Simulation summary

formula, space group, method, remark, mixing energy relative to Ge and C in the Fd-3m structure [meV/atom]
tetragonal Ge3C, "P-4m2, No. 115", LAK, doubtful: it includes the strain energy of another functional's geometry, 577.8